First-principles data

When the (001) surface of rutile MgF2 (space group P42/mnm) (4.6 Å film) is calculated with r2SCAN meta-GGA, the theoretical direct band gap is 6.564 eV. Experiment gives bulk MgF2 (P42/mnm) a band gap of 12.0 eV.
We ran DFT-LDA on a two-dimensional structure of ZnSiCS (space group #160) (layer number N = 1) (remark: doubtful) and found that its work function Φ is 4.35 eV.
We ran SevenNet-0 (machine-learned potential) on neutral Fe on the P site (Fe_P) in FePI (space group #31) (relative to the pure elements, supercell of 24 atoms) and found that its defect formation energy is 2.54 eV.
When a (110)-cut slab of WSi2 (~9 Å thick, outermost W replaced by Ta) is calculated with DFT (PBEsol), the electronic density of states near the Fermi level (within about 0.2 eV) is 0.660 states/eV per atom.
When the (110) surface of MgLuLi2 (space group #225) (film 12.5 angstroms in thickness) is calculated with WC, the electronic density of states near the Fermi level (within about 0.2 eV) is 1.032 states/eV per atom.
We ran r2SCAN meta-GGA on neutral Ga on the Se site (Ga_Se) (site 5 of 6) in a sheet of In5GaSe6 (supercell of 36 atoms) and found that its out-of-plane distance between the outermost atoms is 5.467 Å, its average outward relaxation of the first-neighbor shell around the defect is 0.163 Å and its max. displacement of host atoms is 0.214 Å.
When RuCo2PtAl4 (space group #65) (in-plane biaxial strain of -1.5%, (001)-oriented, i.e. {100} in the tetragonal setting) is calculated with TPSS, the electronic density of states near the Fermi level (within about 0.4 eV) is 0.320 states/eV per atom.
When the (001) surface of B20 PdAl (film 9.8 angstroms in thickness) is calculated with DFT (PBE), the surface formation energy is 1.36 J m-2.